Simulation summary

bare Ir(100) surface, recoil ejection of Ir from the surface, outermost Ir pushed directly away from the surface along its normal, 8 Ir-Ir bonds holding it, 1.18 nm² cell at 0 K by r2SCAN meta-GGA → mean length of its Ir-Ir bonds to the surface (before the kick) 2.68 Å, Bader charge of the kicked Ir (before the kick) -0.06 e, mean Bader charge of the Ir bonded to it (before the kick) 0.01 e